Simulation summary

When the etch step (*O)SiF3 + HF(g) + MeOH(g) → *OH + CH3OH(g) + SiF4(g) (HF breaking the last Si-O back bond, with MeOH as the proton's relay; once the site has reacted with 1 HF) on α-quartz SiO2(0001) surface with 9.7 geminal OH groups per nm² (1.44 nm² cell) is calculated with HSE06-D3(BJ)//r²SCAN+rVV10 (remark: not checked against measurements), the coadsorption energy E_coads of both reactant molecules (negative = bound) is -1.31 eV, the ΔE (separated reactants → separated products) is -0.23 eV, the final-state energy relative to the separated reactants (products still adsorbed) is -0.75 eV and the desorption energy E_des of both gas-phase products is 0.52 eV.